Computed values

Calculations on Mn substituting for Hg in Cu2HgSnTe4 in I-42m (1 in 4) with r²SCAN+rVV10 yield a substitutional energy of -0.72 eV.
With DFT (PBEsol), we obtain for a thin (010)-oriented layer of Hf3Ti2In (approximately 13 Å in thickness, {110}-oriented in the parent tetragonal frame, manganese in place of the outermost titanium) an average nearest-neighbor distance of 2.882 angstrom, a thickness between the outermost atoms of 10.94 angstrom and a separation between a replacement atom and the closest atom in the rest of the thin film of 2.762 angstrom.
Calculations on Pd8GaGe2 in Immm, no. 71 with r²SCAN+SOC yield an electronic DOS in a window of about ±0.4 eV centered on the Fermi energy of 0.334 states/eV per atom.
Calculations on a neutral P-on-Pt antisite (site 1 of 4) in Ca2HfPt7P3 in I-4m2 (26-atom cell) with DFT (r2SCAN) yield an electronic DOS in a window of about ±0.4 eV centered on the Fermi energy of 0.401 states/eV per atom.
With hybrid DFT (HSE06), we obtain for In5Al2SiSb6 in P1 (middle pair) a theoretical max. energy gap near E_F of 0.833 eV and a theoretical E_LUMO − E_HOMO of 0.000 eV.
With r²SCAN+D3(BJ)-ATM, we obtain for palmierite-type Ba3Nb2O8 in R-3m, no. 166 a theoretical max. energy gap near E_F of 5.266 eV and a theoretical E_LUMO − E_HOMO of 5.266 eV.
Calculations on the (11-20) surface of KNaGe2As2 in P3m1, no. 156 (3.8 Å thin film) with PBEsol+D3(BJ) yield an ionization potential (IP) of 3.24 eV.
With DFT (r2SCAN), we obtain for Hf2Ta5NbC8 in R3m a cell length a of 3.188 angstrom and a cell parameter along the c axis of 62.34 angstrom.
Calculations on the (001) surface of TiCuB in Cmcm (7.5 Å film) with DFT (PBEsol) yield a surface formation energy of 3.08 J/m².
With DFT (r2SCAN), we obtain for the (100) surface of Ta2Ni3 in P4/nmm, no. 129 (6.3 Å thin film) an electron work function of 4.21 eV.
With DFT (r2SCAN), we obtain for a neutral Ru vacancy defect (VRu) (4-fold site) in Nb3Ru5B2 in P4/mbm, no. 127 (40-atom host supercell) an electronic DOS in a window of about ±0.4 eV centered on the Fermi energy of 0.286 states/eV per atom.
With r²SCAN+SOC, we obtain for Zn substituting for Al in La2PtAl3 in R-3m (1 in 12) an electronic DOS in a window of about ±0.4 eV centered on the Fermi energy of 0.534 states/eV per atom.
Calculations on a neutral In vacancy (site 3 of 3) in In3Ga3AsSb5 in P3m1 (36-atom cell, from the pure elements) with PET-OMat-S (machine-learned potential) yield a formation enthalpy of 1.66 eV.
With DFT (PBEsol), we obtain for the (100) surface of WMo2Co2 in I4mm, no. 107 (10.8 Å thin film) an electron work function of 4.21 eV.
Calculations on TlAlMo2O8 in P-3m1, no. 164 with evGW0@r²SCAN yield a theoretical max. energy gap near E_F of 6.911 eV and a theoretical E_LUMO − E_HOMO of 6.911 eV.
Calculations on a thin (110)-oriented layer of MgLaNiAl (≈8-Å-thick layer, indices in the ordered crystal's lattice basis) with N12-SX yield a theoretical E_g of 0.00 eV.